Computed values

LuNi4P2 in P42/mnm, interstitial H by r2SCAN -> binding energy of one added H atom -0.21 eV, volume that one added H atom takes up 3.9 Å³, change of the cell's net moment with one H atom added 0.00 μB
CeSbSc in #139 by r2SCAN+rVV10 -> elongation of the equilibrium shape 1, flatness of the equilibrium shape 1.1, share of the equilibrium shape on its main form of face 41 %, mean surface energy of the equilibrium shape 1.091 J/m², formation energy of a 5 nm particle -0.726 eV per atom, sphericity of the equilibrium shape 0.95
orthorhombic Bi2MoO6 by r2SCAN+rVV10 -> density 8.36 g/cm³, energy above competing phases -32 meV/atom, cohesive energy 4.94 eV/atom; vs measured: density = 8.26 g/cm³ (γ, observed density)
(001)-oriented ClNdO surface in #129, slab: large by the study of adsorption in HSE06 (starting from r2SCAN+rVV10's structures) -> adsorption energy of H2O by HSE06 -0.62 eV